We ran B3LYP-D4/C-PCM on the first transition state in the aqueous cleavage of the Ga-O bond of Ga(OH)2(H2O)-OSn(OH)3 (a cluster model of an oxide of In, Ga, Zn or Sn, such as IGZO or ITO) by HF (3 further explicit waters, etchant at 1 mol/L, a path on which the metal first binds the new group; at this point: Ga-F forms and 3 H transfers) and found that its Ga–O distance to the leaving group is 1.940 Å, its absolute value of the imaginary frequency is 114 cm-1, its internuclear distance of the nascent Ga–F bond is 2.383 Å and its angle of the bond being formed to the leaving-group bond is 79 degrees.